Calculated properties

Q: What does DFT-PBEsol give for the band of the O-H stretch of weakly hydrogen-bonded OH bonded to Si (one mode per cell) at the reacting site before the step O-H* + O-HfI3* → (O)2HfI2* + HI (earlier: HfI4 binds at O-H and loses I as HI) on amorphous SiO2 with 4.1 OH per nm² (1.5 nm² cell) (remark: such values missed their lab check in r2SCAN+rVV10; one small patch, and a learned potential made the glass)?
A: The harmonic vibrational wavenumber ν̃ is 3410 1/cm.